Calculated properties

PtAl2 [Fm-3m], fluorite-type, strain applied normal to the (111) planes, in-plane lattice constrained by DFT (r2SCAN) => relative change in volume ΔV/V0 under 18% tensile strain 18.0 %, relative change in volume ΔV/V0 under 21% tensile strain 21.0 %, relative change in volume ΔV/V0 under 24% tensile strain 24.0 %
Si3N4 [P31c], α-Si3N4-type, (0001)[-12-10] shear, other stresses relaxed by DFT (r2SCAN) (remark: the indices depend on the axes' setting, which may be turned 180° about c from the usual one) => shear-induced dilatation at 1.4% shear strain 0.0 %, shear-induced dilatation at 3.5% shear strain 0.0 %, shear-induced dilatation at 7% shear strain -0.1 %, shear-induced dilatation at 10.5% shear strain -0.3 %, shear-induced dilatation at 14% shear strain -0.5 %, shear-induced dilatation at 17.5% shear strain -0.9 %
InP [P6_3mc], wurtzite phase, under pure shear stress on the (0001) plane in the [2-1-10] direction by DFT (r2SCAN) => shear-induced dilatation at 1.4% shear strain 0.0 %, shear-induced dilatation at 3.5% shear strain 0.0 %, shear-induced dilatation at 7% shear strain -0.1 %, shear-induced dilatation at 10.5% shear strain -0.3 %, shear-induced dilatation at 14% shear strain -0.6 %, shear-induced dilatation at 17.5% shear strain -0.9 %
AlAs [F-43m], uniaxial deformation normal to the (111) planes, Poisson effect suppressed by DFT (r2SCAN) => relative change in volume ΔV/V0 under 16.5% tensile strain 16.5 %, relative change in volume ΔV/V0 under 18% tensile strain 18.0 %, relative change in volume ΔV/V0 under 21% tensile strain 21.0 %
CoSi [P213], B20 structure, in tension along [100], other stresses relaxed by DFT (r2SCAN) => relative change in volume ΔV/V0 under 30% tensile strain 16.3 %
BeSe [F-43m], tensile loading in the [110] direction, uniaxial stress state by DFT (r2SCAN) => relative change in volume ΔV/V0 under 1% tensile strain 0.6 %, relative change in volume ΔV/V0 under 2.5% tensile strain 1.5 %, relative change in volume ΔV/V0 under 5% tensile strain 2.8 %, relative change in volume ΔV/V0 under 7.5% tensile strain 4.1 %, relative change in volume ΔV/V0 under 10% tensile strain 5.3 %, relative change in volume ΔV/V0 under 12.5% tensile strain 6.5 %
ScN [Fm-3m], tensile loading in the [111] direction, uniaxial stress state by DFT (r2SCAN) => relative change in volume ΔV/V0 under 1% tensile strain 0.7 %, relative change in volume ΔV/V0 under 2.5% tensile strain 1.7 %, relative change in volume ΔV/V0 under 5% tensile strain 3.6 %, relative change in volume ΔV/V0 under 7.5% tensile strain 5.5 %
Zr [P6_3/mmc], tensile loading in the [2-1-10] direction, uniaxial stress state by DFT (r2SCAN) => relative change in volume ΔV/V0 under 6.2% tensile strain 1.4 %, relative change in volume ΔV/V0 under 7.5% tensile strain 1.1 %
ZrSi2 [Cmcm], C49 structure, axes c < a < b, in tension along [010], other stresses relaxed by DFT (r2SCAN) => relative change in volume ΔV/V0 under 1% tensile strain 0.6 %, relative change in volume ΔV/V0 under 2.5% tensile strain 1.5 %, relative change in volume ΔV/V0 under 5% tensile strain 3.0 %, relative change in volume ΔV/V0 under 7.5% tensile strain 4.4 %, relative change in volume ΔV/V0 under 10% tensile strain 5.8 %, relative change in volume ΔV/V0 under 12.5% tensile strain 7.3 %
TaAl3 [I4/mmm], D0₂₂, shear on (001) along [010] at 4 GPa confining pressure, other stresses relaxed, stress and strain zeroed at the hydrostatic state by DFT (r2SCAN) => shear-induced dilatation at 1.4% shear strain 0.0 %, shear-induced dilatation at 3.5% shear strain 0.1 %, shear-induced dilatation at 7% shear strain 0.4 %, shear-induced dilatation at 10.5% shear strain 1.0 %, shear-induced dilatation at 14% shear strain 1.6 %, shear-induced dilatation at 17.5% shear strain 2.5 %